At the HSE level, Ta(Si) in zincblende GeSi shows a shortest Ta–Ge separation, defect charge 0 of 2.50 Å and a Δr(Ta) from the lattice site, q = 0 of 0.17 Å.